Calculated properties

* tetragonal Na2HgSiS4 (I-42m, #121), under uniaxial strain of -4.5% in the [110] direction, other dimensions fixed: DFT-r2SCAN strain energy 12.25 meV per atom, axial stress under uniaxial loading (tensile positive) -3.643 GPa
* Ca2SnSe2S (Imm2), +0.75% biaxial strain in the (001) plane: DFT-PBEsol strain energy 0.931 meV per atom, mean in-plane stress (negative in compression) 0.785 GPa
* rhombohedral Hf2Mn3Ga (R-3m, #166), biaxially strained by +0.5% in the (0001) plane: PET-OMat-S (machine-learned potential) strain energy 0.661 meV per atom, mean in-plane stress (negative in compression) 1.448 GPa
* cubic Mg3NSb (Pm-3m, #221), biaxially strained by -1.6% in the (001) plane: vdW-DF-cx strain energy 4.960 meV per atom, mean in-plane stress (negative in compression) -2.932 GPa
* Al3AsSb2 (I-4m2), -1.5% uniaxial strain along [001]: PBEsol+D3(BJ) strain energy 1.012 meV per atom, axial stress under uniaxial loading (tensile positive) -0.808 GPa
* tetragonal Ag2GaBO4 (I-4, #82), biaxially strained by +1.5% in the (001) plane: DFT-PBEsol strain energy 1.754 meV per atom, mean in-plane stress (negative in compression) 1.635 GPa
* Sn2PtS3Se3 (P3m1), +2.4% uniaxial strain along [0001]: r²SCAN+D3(BJ) strain energy 0.952 meV per atom, axial stress under uniaxial loading (tensile positive) 0.537 GPa
* MgSiO3 post-perovskite, uniaxial [010] strain of +2%: SCAN+rVV10 strain energy 3.929 meV per atom, axial stress under uniaxial loading (tensile positive) 8.258 GPa
* orthorhombic SiSn (Imm2, #44), under uniaxial strain of -4.5% in the [001] direction, other dimensions fixed: SCAN+rVV10 strain energy 16.53 meV per atom, axial stress under uniaxial loading (tensile positive) -4.251 GPa
* cubic TiRh7 (Fm-3m, #225), biaxially strained by +2% in the (001) plane: GFN1-xTB (tight binding) strain energy 10.31 meV per atom, mean in-plane stress (negative in compression) 5.303 GPa
* tetragonal K2Li2SeTe (P4mm, #99), uniaxial [110] strain of +1.2%: r²SCAN+D3(BJ) strain energy 0.535 meV per atom, axial stress under uniaxial loading (tensile positive) 0.534 GPa
* AgHg2BSe4 (I-4), -1.6% biaxial strain in the (001) plane: optPBE-vdW strain energy 2.006 meV per atom, mean in-plane stress (negative in compression) -0.790 GPa